First-principles data

With optB88-vdW on rev-vdW-DF2 geometries, we obtain for an ordered monolayer of the thiol C4H10S (R-SH → RS* + ½ H2, R = butyl) on bare Pt(111) (remark: this kind of calculation missed its lab check) a most favourable monolayer density in terms of energy per molecule (of 3.75, 4.28 and 5) of 3.75 molecules/nm².